DFT results

Task: estimate the MACE-MPA-0 (machine-learned potential) result for the (100) facet of NbNiSi (space group P4/nmm, #129) (7.1 Å slab).
Answer: E_surf 2.5 J/m^2

Task: estimate the HSE06 result for the (100) facet of CaMgTaN3 (space group P21/m, #11) (11.5 Å slab).
Answer: E_surf 2.1 J/m^2

Task: estimate the LDA result for the (11-20) facet of KGeVCl6 (space group P312, #149) (13.0 Å slab) (remark: doubtful: it includes the strain energy of another functional's geometry).
Answer: E_surf 0.3 J/m^2

Task: estimate the r²SCAN+SOC result for the (10-10) facet of Ta2AlC MAX phase (5.3 Å slab) (remark: doubtful: it includes the strain energy of another functional's geometry).
Answer: E_surf 2.8 J/m^2

Q: What does WC give for the (11-20) facet of MgCd2Se2Te (space group P3m1, #156) (4.4 Å slab) (remark: doubtful: it includes the strain energy of another functional's geometry)?
A: The E_surf is 0.3 J/m^2.

Task: estimate the MACE-MPA-0 (machine-learned potential) result for the (10-10) surface of Ru2Ir (space group P-3m1) (9.4 Å film).
Answer: E_surf 2.8 J/m^2

Q: What does N12 give for the (100) surface of Pd2Au3In8 (space group Cmmm) (9.2 Å film)?
A: The E_surf is 0.6 J/m^2.

Q: What does PBEsol give for the (010) facet of SZO (SrZrO3) (space group C2/c, #15) (10.0 Å slab)?
A: The E_surf is 1.2 J/m^2.